First-principles data

According to r2SCAN+rVV10, Li16Zn8Al16Se37S2 (P1) has a theoretical density of 3.78 g cm⁻³ and an energy relative to the most stable decomposition products of 36 meV/atom.

According to r²SCAN, the (20-23) face of C2MoTa (P6_3/mmc, #194) has a specific surface energy of 2.69 J/m2.

At the r²SCAN level, the (1 2 0) face of B2CdIr5MgNi (Cmmm, #65) shows a specific surface energy of 2.14 J/m2.

According to B3LYP, C27Ca27PdSe8 (P-6m2, #187) has a heat of formation of -0.73 eV/atom.